Simulation summary

| Formula | Space group | Case | Theory | Remark | Result |
|---|---|---|---|---|---|
| PbSi5C6 | P31m | - | r²SCAN | - | density 5.099 g/cm³; mean distance to the nearest neighbour 1.912 Å; lattice constant a 5.500 Å; lattice constant c 5.217 Å; mean distance from the Pb site to its 4 nearest neighbours 2.228 Å |
| HfSeTe | F-43m | - | LAK | doubtful: the gap is so narrow that the bands may be crossed or inverted | computed band gap 0.14 eV |
| Sc3In2N5 | I4/mmm | - | MGGAC | - | hole mass (harmonic mean over directions) 0.554 m_e |
| CuGa3As2Se2 | P-4m2 | - | SCAN0 | - | computed smallest direct gap 1.868 eV |
| Pb2O3 | P2_1/c | +2% axial strain in the [100] direction | GGA-PBEsol | - | computed smallest direct gap 1.195 eV |
| Ag2CuPSe4 | I-4 | - | SCAN0 | - | computed band gap 2.37 eV |
| ScInN2 | Amm2 | - | GGA-PBEsol | without LO-TO splitting | highest zone-center phonon 561 cm⁻¹ |
| CdLuAlSe3Te | P1 | - | MACE-MPA-0 (machine-learned potential) | without LO-TO splitting | highest zone-center phonon 314 cm⁻¹ |
| MgNi | P4/mmm | - | r²SCAN | - | volume 13.7 Å³ per atom |
| AgAuCdSiS4 | I-4 | - | PET-OMat-S (machine-learned potential) | - | formation energy -0.38 eV per atom |
| Hf3ZrN | Pm-3m | - | GGA-PBEsol | - | Poisson's ratio (Hill average) 0.268; longitudinal speed of sound in a polycrystal 4.751 km/s; transverse speed of sound in a polycrystal 2.675 km/s; elastic Debye temperature 339.4 K |
| Nb3Pd | Pm-3n | fixed V3Pd cell | optPBE-vdW | - | lowest optical phonon at the zone centre (negative if imaginary) 101.0 cm⁻¹ |
| PtTeO4 | I-4 | - | MACE-MPA-0 (machine-learned potential) | - | shear modulus (Hill average) 15.14 GPa; Young's modulus (Hill average) 39.48 GPa; elastic constant C11 86.05 GPa; elastic constant C12 10.70 GPa; elastic constant C13 24.35 GPa; elastic constant C33 33.78 GPa |
| MgB2C2 | I4/mcm | - | PBEsol+D3(BJ) | - | volume 8.8 Å³ per atom |
| Ba2MgSeO6 | Fm-3m | - | r²SCAN | - | shear modulus (Hill average) 81.05 GPa; Young's modulus (Hill average) 201.8 GPa; elastic constant C11 199.4 GPa; elastic constant C12 98.16 GPa; elastic constant C44 111.1 GPa; Poisson's ratio (Hill average) 0.245 |
| LiInGeF6 | P312 | - | r²SCAN | - | density 3.756 g/cm³; mean distance to the nearest neighbour 1.937 Å; lattice constant a 5.109 Å; lattice constant c 6.031 Å; mean distance from the In site to its 6 nearest neighbours 2.753 Å |